DFT results

| compound | space group | functional | reflectivity (450 nm) [%] | reflectivity (550 nm) [%] | reflectivity (633 nm) [%] | reflectivity (650 nm) [%] |
|---|---|---|---|---|---|---|
| BaMg3Au | P21/m | DFT (r2SCAN) | 67 | 69 | 71 | 71 |
| Cu3Zn | I4/mmm | DFT (r2SCAN) | 51 | 77 | 93 | 94 |
| Ag1 La2 Sc1 | Imm2 | DFT (r2SCAN) | 62 | 61 | 63 | 63 |
| Hf1 Mo1 Nb1 Zn1 | P4mm | DFT (r2SCAN) | 50 | 51 | 56 | 57 |
| Ca1 Mg1 Rh1 | Imma | DFT (r2SCAN) | 50 | 52 | 54 | 54 |
| La8Mg2In | C2/m | DFT (r2SCAN) | 65 | 67 | 67 | 67 |
| Al3 Fe4 Nb1 | P4/mmm | DFT (r2SCAN) | 49 | 51 | 47 | 46 |
| Cu2 Y1 Zn1 | Pnma | DFT (r2SCAN) | 55 | 52 | 59 | 60 |
| Ba7 Na3 Pd2 | Cmmm | DFT (r2SCAN) | 39 | 50 | 62 | 63 |
| Ge6 Ta2 W1 | C222 | DFT (r2SCAN) | 55 | 57 | 56 | 56 |
| Ga3 Ni1 Sc3 | C2/m | DFT (r2SCAN) | 44 | 50 | 50 | 51 |
| Al4 Ni1 Pd3 Y2 | P-4m2 | DFT (r2SCAN) | 45 | 60 | 65 | 67 |
| Rh2 Sc1 Si1 | I4/mmm | DFT (r2SCAN) | 44 | 44 | 46 | 48 |
| ordered Hf2.5Ti0.5In | I4/mmm | DFT (r2SCAN) | 47 | 55 | 55 | 55 |
| Sr2GaSi3 | Pmm2 | DFT (r2SCAN) | 37 | 28 | 27 | 31 |
| Sc4AuZnGa2 | R-3m | DFT (r2SCAN) | 47 | 48 | 52 | 53 |